{"compound": "AlGa₂PSb₂", "space_group": "I4̄m2", "system": "on the lattice of Ga2AlAsSb2", "method": "hybrid DFT (HSE06)", "electronic DOS in a window of about ±0.2 eV centered on the Fermi energy [states/eV per atom]": 0.355}